Calculated properties

Q: What does r²SCAN shifted to the HSE06 gap give for Eu6 O12 U1 (R-3, rhombohedral)?
A: The long-wavelength refractive index is 2.09, the ion-clamped dielectric constant is 4.38, the n at 589 nm is 2.18, the static electronic birefringence is 0.079, the refractive-index anisotropy at 589 nm is 0.079 and the V-number is 14.

Task: estimate the r²SCAN+rVV10 result for CH6Br3CaN3 (Pnma, orthorhombic).
Answer: N–H nearest-neighbor distance 1.01 angstrom, C–N nearest-neighbor distance 1.33 angstrom, H–Br nearest-neighbor distance 2.44 angstrom and Ca–Br nearest-neighbor distance 2.87 angstrom